scandium trihydride [P6$_3$/mmc, #194]
functional: DFT (r2SCAN)
ρ: 2.70 g/cm^3
decomposition energy (negative if stable): 7 meV per atom
density of states at the Fermi level: 0.05 per eV per atom

Ni$_2$H [P-3m1, #164]
functional: DFT (r2SCAN)
ρ: 8.53 g/cm^3
decomposition energy (negative if stable): 43 meV per atom
atomisation energy per atom: 3.85 eV/atom
density of states at the Fermi level: 1.11 per eV per atom

EuSF [P4/nmm, #129]
functional: DFT (r2SCAN)
ρ: 6.36 g/cm^3
decomposition energy (negative if stable): 76 meV per atom
atomisation energy per atom: 4.91 eV/atom
density of states at the Fermi level: 0.89 per eV per atom
experiment: density = 6.669 g/cm³ (tetragonal PbFCl type, X-ray density)

Sc$_3$TiCu$_2$Si$_3$ [Amm2, #38]
functional: DFT (r2SCAN)
ρ: 4.45 g/cm^3
decomposition energy (negative if stable): 50 meV per atom
atomisation energy per atom: 4.95 eV/atom
density of states at the Fermi level: 0.22 per eV per atom

Ba8PdTe5O24 [R3m]
functional: DFT (r2SCAN)
ρ: 6.41 g/cm^3
decomposition energy (negative if stable): 30 meV per atom
atomisation energy per atom: 4.70 eV/atom

ReO3 [Pnna]
functional: DFT (PBE)
ρ: 6.91 g/cm^3
decomposition energy (negative if stable): 187 meV per atom
atomisation energy per atom: 5.79 eV/atom
density of states at the Fermi level: 0.38 per eV per atom
experiment: ReO3 (D0_9, Pm-3m): density = 7.38 g/cm³

CrRuCl$_6$ [P2$_1$/m, #11]
functional: r2SCAN+U
ρ: 3.24 g/cm^3

Li$_7$Co$_3$O$_{10}$ [C2/m, #12]
functional: r2SCAN+U
ρ: 3.99 g/cm^3
decomposition energy (negative if stable): 49 meV per atom
density of states at the Fermi level: 0.19 per eV per atom

Rb$_2$ZnCrF$_6$ [P4/mmm, #123]
functional: DFT (PBEsol)
ρ: 4.71 g/cm^3
density of states at the Fermi level: 0.12 per eV per atom

Tl$_4$SnTe$_3$ [I4/mcm, #140]
functional: DFT (PBE)
ρ: 8.20 g/cm^3
decomposition energy (negative if stable): 6 meV per atom
atomisation energy per atom: 2.60 eV/atom
density of states at the Fermi level: 0.003 per eV per atom
experiment: density = 8.6 g/cm³ (tetragonal, directly measured)

lithium potassium molybdate [P6$_3$, #173]
functional: DFT (r2SCAN)
ρ: 2.84 g/cm^3
decomposition energy (negative if stable): 13 meV per atom
atomisation energy per atom: 5.06 eV/atom

NpRh$_2$As$_2$ [P4/nmm, #129]
functional: DFT (PBE)
ρ: 10.91 g/cm^3
decomposition energy (negative if stable): -26 meV per atom
atomisation energy per atom: 5.09 eV/atom
density of states at the Fermi level: 1.01 per eV per atom

CuMn2F6 [Cmmm]
functional: r2SCAN+U
ρ: 3.61 g/cm^3
decomposition energy (negative if stable): 96 meV per atom
density of states at the Fermi level: 0.12 per eV per atom

sodium carbide [C2/m, #12]
functional: DFT (r2SCAN)
ρ: 1.60 g/cm^3
decomposition energy (negative if stable): 152 meV per atom
experiment: Na2C2 (tetragonal, I41/acd): density = 1.575 g/cm³

Sr2MnTaO6 [I4/m]
functional: DFT (PBE)
ρ: 6.58 g/cm^3
decomposition energy (negative if stable): 0 meV per atom
atomisation energy per atom: 6.10 eV/atom

Sr$_3$Co$_2$O$_8$ [R-3m, #166]
functional: r2SCAN+U
ρ: 4.82 g/cm^3